Computed values

PBEsol + non-self-consistent spin-orbit coupling on rescaled r²SCAN geometries run on PtAl (space group P213), free-standing 0.61 nm diameter [110] nanowire, 14 atoms per repeat, as Al7Pt7 (remark: partly reconstructed from the ideal cut) finished: N(E_F) = 0.418 states/(eV atom)
PBEsol on rescaled r²SCAN geometries run on tungsten disilicide (space group I4/mmm, #139), freestanding [110]-oriented nanowire, 0.58 nm in diameter,, 9 atoms per repeat, as W3Si6 (remark: partly reconstructed from the ideal cut) finished: N(E_F) = 1.05 states/(eV atom)
r²SCAN on rescaled PBEsol geometries run on cobalt (space group P63/mmc, #194), freestanding [0001]-oriented nanowire, 0.45 nm in diameter,, 6 atoms per repeat (remark: a lower magnetic state may have been missed) finished: N(E_F) = 0.405 states/(eV atom)
LDA on PBEsol geometries run on rhodium aluminide (space group Pm-3m, #221), antisite mixing between the sublattices, long-range order parameter 0.51, where 1 is ordered and 0 random (remark: the lattice partly rebuilt itself on relaxing; a cell changed shape, which a film might not allow; not fully relaxed) finished: N(E_F) = 0.49 states/(eV atom), excess energy per atom over the defect-free crystal = 0.405 eV atom⁻¹
DFT-r2SCAN run on gold (space group Fm-3m, #225), freestanding 1.75-nm-thick (110)-oriented thin film, 12 atomic layers finished: N(E_F) = 0.301 states/(eV atom)
r²SCAN on PBEsol geometries run on titanium disilicide (space group Cmcm, #63), random vacancies on the Ti sublattice, 3.0 per 100 lattice sites, or 9% of the Ti sites finished: N(E_F) = 0.25 states/(eV atom)
DFT-r2SCAN run on MoP (space group P-6m2), free-standing 1.75 nm thick (0001) film, 11 atomic layers, both faces Mo-terminated, with 5.5 O atoms/nm² adsorbed in an ordered layer on the top face finished: density of states at the Fermi energy per conductor atom = 0.421 states/(eV atom)
PBEsol on rescaled r²SCAN geometries run on NiSi (space group Pnma), free-standing 0.43 nm diameter [010] nanowire, 4 atoms per repeat, as Ni2Si2 finished: smeared DOS at E_F (Fermi level inside the gap) = 0.0079 states/(eV atom)
RPBE on rescaled r²SCAN geometries run on ruthenium aluminide (space group Pm-3m, #221), freestanding 0.75-nm-thick (100)-oriented thin film, 5 atomic layers, both faces Al-terminated, with 5.6 O atoms/nm² adsorbed in an ordered layer on the top face finished: density of states at the Fermi energy per conductor atom = 0.527 states/(eV atom)
PBEsol + non-self-consistent spin-orbit coupling on rescaled r²SCAN geometries run on tungsten carbide (space group P-6m2, #187), freestanding [2-1-10]-oriented nanowire, 1.09 nm in diameter,, 26 atoms per repeat, as W13C13 (remark: functionals differ widely on its moments; its moments gain little, and may vanish with more k-points; run without spin, though it may be magnetic) finished: N(E_F) = 0.456 states/(eV atom)
DFT-PBEsol run on cobalt disilicide (space group Fm-3m, #225), random distribution of interstitial hydrogen, 5.8 per 100 lattice sites finished: N(E_F) = 0.27 states/(eV atom)
r²SCAN on rescaled PBEsol geometries run on Pt (space group Fm-3m), free-standing 1.95 nm diameter [110] nanowire, 55 atoms per repeat finished: N(E_F) = 1.82 states/(eV atom)
DFT-PBEsol run on vanadium disilicide (space group P6222, #180), antisite mixing between the sublattices, long-range order parameter 0.76, where 1 is ordered and 0 random finished: N(E_F) = 0.50 states/(eV atom), excess energy per atom over the defect-free crystal = 0.213 eV atom⁻¹
r²SCAN on rescaled PBEsol geometries run on cobalt aluminide (space group Pm-3m, #221), freestanding [100]-oriented nanowire, 0.96 nm in diameter,, 18 atoms per repeat, as Al9Co9 finished: N(E_F) = 0.394 states/(eV atom)
PBEsol on rescaled r²SCAN geometries run on molybdenum (space group Im-3m, #229), freestanding 2.9-nm-thick (110)-oriented thin film, 13 atomic layers, with 7.1 N atoms/nm² adsorbed in an ordered layer on the top face finished: density of states at the Fermi energy per conductor atom = 0.610 states/(eV atom)
PBEsol + non-self-consistent spin-orbit coupling on rescaled r²SCAN geometries run on ruthenium (space group P63/mmc, #194), freestanding 0.7-nm-thick (10-10)-oriented thin film, 6 atomic layers, both faces Ru-terminated and cut 0.78 Å above the next layer (remark: functionals differ widely on its moments) finished: N(E_F) = 1.63 states/(eV atom)